First-principles data

## grain boundary diffusion of Ta along the Σ5 (310)[001] symmetric tilt grain boundary in fcc Cu
DFT-PBEsol results
remark: the same calculation in r2SCAN missed its lab check
migration barrier of the pair of substitutional Ta and a vacancy on Cu sites (along [001]): 1.34 eV
migration barrier of the pair of substitutional Ta and a vacancy on Cu sites (along [1-30]): 1.60 eV
migration barrier of the Ta interstitial or interstitialcy (along [001]): 1.52 eV
migration barrier of the Ta interstitial or interstitialcy (along [1-30]): 1.85 eV